| crystal | symmetry | case | experiment | method | result |
|---|---|---|---|---|---|
| TiSi | No. 65 | - | - | SevenNet-l3i5 (machine-learned potential) | volume 14.7 Å^3/atom |
| C15 Mo2Zr | No. 227 | - | a = 7.587 Å (MgCu2 type (C15)) | GGA-PBE | cell parameter a 7.604 Å |
| SiO2 | No. 1 | neutral Li at an interstitial site, 24-atom simulation cell | - | GGA-PBEsol | greatest distance moved by any host atom 0.174 Å |
| α-AlLiO2(11-20) surface | No. 166 | 8.5 Å thick film | - | GGA-PBE | surface energy σ 1.94 J m-2 |